Simulation summary

r2SCAN+rVV10 gives the (1-10) surface of RuSi4P4 (P1) (remark: may be polar) a surface energy of 1.7 J/m².
r²SCAN predicts that the (100) facet of spinel zinc gallium oxide has a surface energy of 1.4 J/m².
r²SCAN predicts that the (20-21) facet of BaAu5 (P6/mmm) has a surface energy of 0.7 J/m².
r²SCAN gives the (011) facet of Li2Nd3In4 (Amm2) a surface energy of 0.9 J/m².
r²SCAN predicts that the (10-14) facet of ilmenite nickel titanium trioxide has a surface energy of 1.1 J/m².
r²SCAN gives the (111) facet of Hf2TcCo (Fm-3m) a surface energy of 2.6 J/m².
r²SCAN gives the (110) facet of MnFe2Sn3 (Cmmm) a surface energy of 1.0 J/m².
r²SCAN gives the (20-21) facet of D019 Mg3Al a surface energy of 0.7 J/m².
r²SCAN predicts that the (010) facet of Ag2HgSiSeS3 (Cm) has a surface energy of 0.3 J/m².
r²SCAN predicts that the (40-41) facet of Mn4Co3 (R-3) has a surface energy of 2.4 J/m².
r²SCAN gives the (011) facet of alpha-lithium alanate a surface energy of 0.2 J/m².
r²SCAN predicts that the (113) facet of MnFeB2 (Amm2) has a surface energy of 2.7 J/m².
r²SCAN gives the (010) surface of SnWO4 (Pnna) (remark: may be polar) a surface energy of 1.8 J/m².
r2SCAN+U predicts that the (10-2) surface of Mn3(AsO4)2 (P21/c) has a surface energy of 0.6 J/m².
r²SCAN predicts that the (001) surface of Ta4N5 (I4/m) has a surface energy of 1.5 J/m².
r²SCAN predicts that the (100) facet of SrNiPdBi2 (P2_1/m) (no spin) has a surface energy of 0.6 J/m².
r²SCAN predicts that the (111) surface of Al (Fm-3m) has a surface energy of 0.9 J/m². Experiment gives Al (Fm-3m) a mean surface energy of 1.08 J/m² (solid at melting point).
r²SCAN predicts that the (31-1) facet of Ba2O(SO4) (C2/m) has a surface energy of 0.5 J/m².
r²SCAN predicts that the (103) facet of CdBeO2 (I-42d) has a surface energy of 1.2 J/m².
r²SCAN predicts that the (201) facet of B20 AuBe has a surface energy of 1.3 J/m².
r2SCAN+rVV10 predicts that the (211) facet of GdCrB4 (Pbam) has a surface energy of 2.8 J/m².
r²SCAN predicts that the (112) facet of Ce2Rh4Pt2B (P4/mmm) has a surface energy of 1.7 J/m².
r²SCAN gives the (001) facet of ZrSnTe4 (P2/m) a surface energy of 0.0 J/m².
r²SCAN predicts that the (021) facet of CeFe2H6 (Cmmm) has a surface energy of 0.8 J/m².
r²SCAN predicts that the (011) facet of Magnéli phase tetravanadium heptoxide has a surface energy of 1.1 J/m².
r²SCAN gives the (103) facet of Co3Ga2 (P4/mmm) a surface energy of 1.9 J/m².
r²SCAN gives the (21-30) facet of LuInO3 (P6_3cm) a surface energy of 1.1 J/m².
r²SCAN gives the (001) surface of Th3AlC3 (P4/mmm) a surface energy of 1.2 J/m².
r²SCAN predicts that the (10-1) surface of Na4SiO4 (P-1) has a surface energy of 0.6 J/m².
r²SCAN predicts that the (11-20) facet of Nb3Te4 (P6_3/m) has a surface energy of 0.6 J/m².
PBEsol predicts that the (110) facet of Y6Ga2N (Fm-3m) has a surface energy of 1.2 J/m².
r²SCAN gives the (001) facet of K2Ga3 (I4/mmm) a surface energy of 0.3 J/m².